First-principles data

amorphous phase of In-Ga-Zn-O with 2:1:1 cation stoichiometry, In atom (neighbours O at 2.11, 2.15, 2.16, 2.24, 2.34 and 2.53 Å; nearest metal Ga at 3.14 Å; 2.52 Å from the defect) at interstitial H (charge 0; as H on metal; nearest metals Zn at 1.7 Å, In at 2.5 Å, Ga at 2.6 Å, In at 2.7 Å and In at 2.7 Å) by LAK on r2SCAN geometries (remark: a learned potential made the glass; the isotropic part lacks core polarization; this form is never the stable one in HSE06) -> isotropic ¹¹⁵In hyperfine coupling -90.0 MHz, principal ¹¹⁵In hyperfine value (smallest in size) -86.0 MHz, principal ¹¹⁵In hyperfine value (middle in size) -91.0 MHz, principal ¹¹⁵In hyperfine value (largest in size) -92.0 MHz
free-standing (001) slab of monoclinic (P21/c) Hf0.5Zr0.5O2 with 6 cation layers, Hf and Zr in alternate planes, with 3 H2O taken up on each face per 27 Å² cell by HSE06 on r2SCAN+rVV10 geometries (remark: not checked against measurements) -> energy relative to the bulk monoclinic (P21/c) phase and free H2O at 0 K -65.4 meV per cation, energy of the crystal that it was cut from relative to the bulk monoclinic (P21/c) phase 0.1 meV per cation
Si, substitutional Mg impurity (MgSi), net spin 3 μB at charge +1 and 2 μB at charge 0 by DD-r2SCAN (remark: the spin is unsure) -> mass-weighted displacement ΔQ between the charge states (+1/0) 1.25 amu^½ Å, largest displacement of an atom between the charge states (+1/0) 0.11 Å
clean Mo(110), tricarbonyl(cycloheptatriene)molybdenum adsorbed on a full inhibitor layer of trimethoxy(propyl)silane (bound by Si(nPr)(OMe)3 → SiC5H13O2* + CH2O* + ½ H2; 2.0 per nm²), less one molecule per cell,, 1.54 nm² cell by transition-state theory on optB88-vdW//r2SCAN+rVV10 (remark: not checked against measurements; a structure isn't fully relaxed; with estimated vibrations) -> Arrhenius activation energy of molecular desorption (250 °C) 2.12 eV, log10 of the rate constant of molecular desorption in s⁻¹ (150 °C) -4.0, log10 of the rate constant of molecular desorption in s⁻¹ (250 °C) 0.9, log10 of the rate constant of molecular desorption in s⁻¹ (350 °C) 4.2
Ru(0001), with a quarter layer of O in hcp hollows (2×2), surface O atom (bonded to 3 Ru, and to Ru of the adsorbate; 0.2 Å above the adsorbate-free surface's top heavy atom) beside the adsorbed product of the step RuCp2 → Ru(C5H5)* + C5H5*, coverage 0.99 per nm² by r2SCAN on r2SCAN+rVV10 geometries (remark: the product may have lower forms) -> Bader charge of O (ground state) -0.90 e, Bader charge of O (with the core hole, counting its charge) -0.67 e
first intermediate in the aqueous cleavage of the Si-O bond of Si(OH)3-OHf(OH)3 (a cluster model of a silicate of Hf) by water (helped by H3PO4), 3 further explicit waters, etchant at 1 mol/L, associative path; at this point: adduct by ωB97M-V/SMD//B3LYP-D4 -> Si-O Wiberg bond order (bond to the leaving group) 0.69, intrinsic atomic orbital charge on the central Si 1.85 e, intrinsic atomic orbital charge on the leaving O -0.96 e
ZrCl4 adsorbed on Si-terminated ZrSi2(021) (axes c < a < b) by r2SCAN+rVV10//rev-vdW-DF2 (remark: the same calculation in rev-vdW-DF2 missed its lab check) -> adsorption energy (negative if bound) -1.64 eV, formation energy (against Zr(s), HCl(g) and H2(g)) -7.47 eV
amorphous Ta2O5 surface with an OH density of 4.7 nm⁻², tetrakis(dimethylamido)hafnium adsorbed on a full inhibitor layer of bis(dimethylamino)dimethylsilane (bound by SiMe2(NMe2)2 + H* → SiC4H12N* + C2H7N; 3.1 per nm²), less one molecule per cell,, 1.27 nm² cell, gas at 10 Pa by transition-state theory on HSE06-D3(BJ)//r2SCAN+rVV10 (remark: not checked against measurements; one patch of a glass that a learned potential made; the slab has a lower form; with estimated vibrations) -> log10 of the equilibrium fractional coverage by the intact molecule, ignoring reactions (250 °C) -6.9
polar orthorhombic (Pca21) HfO2 with Al on 6.25% of the cation sites, Y on 6.25% of the cation sites and compensating vacancies on 3.12% of the O sites, stress-free, one quasi-random Hf28Al2Y2O62 cell, uniform polarization reversal with the polar and spacer layers swapping roles by r2SCAN (remark: the same calculation in r2SCAN+rVV10 missed its lab check; the polar phase is strongly distorted; real films switch at far lower fields) -> intrinsic coercive field from the path's steepest slope (forward) 8.9 MV/cm, intrinsic coercive field from the path's steepest slope (backward) 4.4 MV/cm
t-HfO2 (110) slab in vacuum (P42/nmc, 8 cation layers), indexed on a 3.6 × 3.6 × 5.2 Å cell, with 2 H2O taken up on each face per 26 Å² cell by PBEsol on r2SCAN+rVV10 geometries (remark: not checked against measurements) -> energy of the crystal that it was cut from relative to the bulk monoclinic (P21/c) phase 134.8 meV per cation
amorphous Si3N4 surface with 4.3 NH2 nm⁻² and 4.3 NH nm⁻², tricarbonyl(1,3-cyclohexadiene)ruthenium adsorbed on a full inhibitor layer of acetylacetone (enol) (bound by Hacac + NH2* → C5H7O2* + NH3; 3.4 per nm²), less one molecule per cell,, 1.16 nm² cell, gas at 10 Pa by transition-state theory on HSE06-D3(BJ)//r2SCAN+rVV10 (remark: not checked against measurements; one patch of a glass that a learned potential made; the slab has a lower form; with estimated vibrations) -> log10 of the equilibrium fractional coverage by the intact molecule, ignoring reactions (250 °C) -7.7
GaN, Hf substituting for Ga (HfGa), charge +1, no free-carrier scattering, 1e20 defects/cm³, 300 K, relaxation-time approximation by PBEsol (partly with r2SCAN force constants) + T-matrix and Boltzmann transport (remark: the same calculation in r2SCAN missed its lab check on dopants that give free carriers; the defect's scattering is probably a little low; from a small supercell, whose images affect the defect strongly) -> phonon frequency (below which 50% of the heat is carried) 2.1 THz, phonon mean free path (below which 50% of the heat is carried) 320 nm
gas-phase reaction SiCl(CH3)3 + Si(OH)(OSiH3)3 → Si(OH)(CH3)3 + SiCl(OSiH3)3, second reactant: a molecular model of a lone silanol; surface modeled: silica by r2SCAN-D4//ωB97X-D3(BJ) (remark: not checked against measurements; a lower saddle may exist) -> activation enthalpy at 298 K (from separated reactants, singlet path) 96.0 kJ/mol
EtSH adsorbed on bare monoclinic WO3(001), coverage 0.92 per nm², intact by ωB97M-V//r2SCAN+rVV10 (remark: not checked against measurements) -> adsorption energy (negative if bound) -1.08 eV
V_O + 2 H near the a-Al2O3/a-InGaZnO4 interface, 6.6 Å into the amorphous InGaZnO4 from interface 2 by r2SCAN (remark: one site in one model; a metastable level in HSE06; the glass itself may hold the carrier; the passivant doesn't stay bonded at the defect; includes a wider rearrangement of the stack; the same calculation in HSE06 missed its lab check) -> transition level above valence band of amorphous InGaZnO4 (+3/+2) 0.68 eV
gaseous TeMe(vinyl) by PBE0-D3(BJ) -> shortest Te-C distance (centre to ligand) 2.083 Å, longest Te-C distance (centre to ligand) 2.128 Å, intrinsic atomic orbital charge on the central Te 0.36 e, Bader charge on the central Te 0.52 e